First-principles data

Y4S3O4 (space group Amm2), neutral Y vacancy (site 2 of 3), 33-atom cell, from the pure elements by r²SCAN → formation energy E_f 11.61 eV
Ti4Nb3Pd (space group Pmmm), neutral Ti_Nb (8-fold site), 32 atoms per supercell, pure elements as reference by vdW-DF2 (remark: doubtful: it includes the strain energy of another functional's geometry) → formation energy E_f -0.10 eV
PdCuIn4 (space group I422), neutral N_i, 24 atoms per supercell, pure elements as reference by GGA-PBEsol → formation energy E_f 1.15 eV
InGa6P3As4 (space group P1), neutral P_As (site 4 of 4), 28 atoms per supercell, pure elements as reference by MS2 (remark: doubtful: it includes the strain energy of another functional's geometry) → formation energy E_f -0.13 eV
Al4N3P (space group Cmc21), neutral H_i, 48 atoms per supercell, pure elements as reference by r²SCAN → formation energy E_f 1.58 eV
Ca2Ir4ZnP3 (space group P-4m2), neutral Ca_i, 30 atoms per supercell, pure elements as reference by SG4 (remark: doubtful: it includes the strain energy of another functional's geometry) → formation energy E_f 3.37 eV
V2Pd (space group Fd-3m), neutral N_i, 24-atom cell, Pd-rich growth conditions by r2SCAN+D3(BJ)+SOC → formation energy E_f 0.15 eV
YTaN2O (space group Pmc21), neutral N vacancy (site 1 of 2), 40-atom cell, from the pure elements by r²SCAN → formation energy E_f 3.65 eV
Ge2Sb4STe7 (space group Cm), neutral H interstitial, 42-atom cell, from the pure elements by LDA (remark: doubtful: it includes the strain energy of another functional's geometry) → formation energy E_f 0.09 eV
Au8Al (space group C2/m), neutral Va_Au (site 1 of 3), 27-atom cell, Au-rich growth conditions by GGA-PBEsol → formation energy E_f 0.55 eV
TaWGeSi3 (space group P4mm), neutral W_Ta, 24 atoms per supercell, pure elements as reference by HSE06 (remark: doubtful: it includes the strain energy of another functional's geometry) → formation energy E_f 0.44 eV
Mn2FeInN (space group P4/mmm), neutral Fe-on-In antisite, 30-atom cell, from the pure elements by GGA-PBEsol (remark: doubtful: it relaxed to a cell whose proportions differ from the given one's by over 8%) → formation energy E_f 0.63 eV
Ta3W2N5 (space group P-6m2), neutral Va_Ta (site 1 of 2), 40 atoms per supercell, pure elements as reference by r²SCAN → formation energy E_f 1.22 eV
Zr2WMoS8 (space group Pmm2), neutral Va_S (next to 1 W and 2 Zr), 24 atoms per supercell, pure elements as reference by rVV10 → formation energy E_f 2.44 eV
AgGa6Sn (space group P4/mmm), neutral Va_Ga (next to 2 Ag, 8 Ga and 2 Sn), 32 atoms per supercell, pure elements as reference by PET-MAD-S 1.6 (machine-learned potential) (remark: doubtful: it relaxed to a cell whose proportions differ from the given one's by over 8%) → formation energy E_f -0.27 eV
VMo5Ge2 (space group P-4m2), neutral Ge_Mo (next to 2 V), 32 atoms per supercell, pure elements as reference by optB88-vdW (remark: doubtful: it includes the strain energy of another functional's geometry) → formation energy E_f 1.85 eV
V2MoCr (space group Fm-3m), neutral vanadium-on-Mo antisite, 32 atoms per supercell, pure elements as reference by HSE06 (remark: doubtful: it includes the strain energy of another functional's geometry) → formation energy E_f 0.26 eV
TaFePt2 (space group I4/mmm), neutral Va_Ta, 36 atoms per supercell, pure elements as reference by GGA-PBEsol → formation energy E_f 3.51 eV
SrHfP2 (space group R3m), neutral Li_i, 28 atoms per supercell, pure elements as reference by LDA (remark: doubtful: it includes the strain energy of another functional's geometry) → formation energy E_f -0.88 eV
Al4PAs2Sb (space group Amm2), neutral Al_As, 32 atoms per supercell, pure elements as reference by WC (remark: doubtful: it includes the strain energy of another functional's geometry) → formation energy E_f 2.94 eV
HfZrCTe (space group P-3m1), neutral Hf-on-Zr antisite, 32-atom cell, from the pure elements by r²SCAN → formation energy E_f 0.23 eV
PtNiAl2 (space group I-4m2), neutral Va_Ni, 36 atoms per supercell, pure elements as reference by r²SCAN → formation energy E_f 1.20 eV
Ta3Cr (space group P4/mmm), neutral Va_Ta (13-fold site), 32-atom cell, Cr-rich growth conditions by r2SCAN+rVV10 → formation energy E_f 4.05 eV
Sb3AsTe3 (space group C2/m), neutral Va_Te (site 2 of 3), 42 atoms per supercell, pure elements as reference by HSE06+D3(BJ) (remark: doubtful: it includes the strain energy of another functional's geometry) → formation energy E_f 2.25 eV